DFT results

gaseous Mo(NCMe), name: (acetonitrile)molybdenum | ωB97M-V//ωB97X-D3(BJ) (remark: a ground state's spin is unsure) | contribution of molybdenum 5s atomic orbitals to the molecular orbital holding the excess electron in the relaxed anion 39 % | contribution of molybdenum 4d atomic orbitals to the molecular orbital holding the excess electron in the relaxed anion 22 % | contribution of carbon 2s atomic orbitals to the molecular orbital holding the excess electron in the relaxed anion 4 % | share of the attached electron's orbital in the relaxed anion not accounted for by the isolated atoms' occupied shells 27 % | RMS radius of the excess-electron orbital in the relaxed anion 2.5 angstrom
gaseous Mo(NtBu)(OH), name: (tert-butylimido)(hydroxo)molybdenum | ωB97M-V//ωB97X-D3(BJ) | contribution of molybdenum 5s atomic orbitals to the molecular orbital holding the excess electron in the relaxed anion 66 % | contribution of molybdenum 4d atomic orbitals to the molecular orbital holding the excess electron in the relaxed anion 30 % | RMS radius of the excess-electron orbital in the relaxed anion 2.2 angstrom